Computed values

- β′-AgZn(100) slab (#221), terminated by Zn over Ag: DFT (r2SCAN) work function Φ 3.80 eV
- AgCdInS3 (Cm), In vacancy, in the growth that favours it most: r²SCAN+rVV10 with HSE06 band edges (remark: further charges may be stable) formation energy at the VBM for charge state +1 1.93 eV, formation energy at the VBM for charge state 0 2.91 eV, formation energy at the VBM for charge state -1 2.98 eV, formation energy at the VBM for charge state -2 3.94 eV, formation energy at the VBM for charge state -3 5.27 eV
- indium gallium zinc oxide (InGaZnO4) (#10), (Al_Ga–V_In) defect complex, compositionally ordered alloy: hybrid DFT (HSE06) (remark: Al_Ga–v_In(-2) can rearrange into a lower defect; Al_Ga–v_In can rearrange into a lower defect) total magnetization for charge state q = -2 1 Bohr magnetons
- Ca4P6O19 (#2), point defect Mg_Ca, Wyckoff position 2i (0.03, 0.18, 0.15), at the chemical potential limit that most favours the defect: r²SCAN with HSE06 band edges formation energy at the VBM for charge state 0 0.49 eV, formation energy at the VBM for charge state -2 9.90 eV
- B2 CsI(211) slab, terminated by CsI over CsI: r²SCAN+rVV10 bulk CBM minus lowest unoccupied surface-state energy 0.11 eV, isotropic part of the surface stress tensor (positive for tension) 0.1 N/m
- calcium aluminum oxide (Ca11Al14O32) (#5), neutral point defect V_Ca, 2a site (0, 0, 0), Ca-rich conditions: DFT (r2SCAN) Δμ_tot 0.0 Bohr magnetons
- copper niobium telluride (CuNbTe2) (#11), neutral point defect V_Nb, niobium chemical potential at its upper limit: DFT (r2SCAN) E_f (unrelaxed) 2.04 eV, Δμ_tot 0.0 Bohr magnetons
- GeS (P21/m), Li on Ge's site: hybrid DFT (HSE06) (remark: The perfect crystal gains by a distortion that a defect or a carrier set off in another calculation, so it is probably unstable at 0 K, and these numbers are for the undistorted form) (−1/0) charge transition level above the VBM 0.00 eV, (−1/0) charge transition level below the CBM 0.47 eV
- ZnInPS (#160), point defect V_In: hybrid DFT (HSE06) (remark: further charges may be stable) (−1/+1) charge transition level above the VBM 0.98 eV, (−1/+1) charge transition level below the CBM 0.71 eV, (−3/−1) charge transition level above the VBM 1.63 eV, (−3/−1) charge transition level below the CBM 0.06 eV
- calcium titanium oxide (Ca2TiO4) (#62), point defect O_i: r²SCAN with HSE06 band edges emission bandwidth at 300 K for hole capture by a center of charge -2 0.66 eV
- m-ZrO2, point defect Mg_Zr: DFT (r2SCAN) metastable (−1/0) charge transition level above the VBM 0.77 eV, metastable (−2/−1) charge transition level above the VBM 0.36 eV
- Cu2SiSeS2 (#44): DFT (r2SCAN) ΔE_f -0.49 eV/atom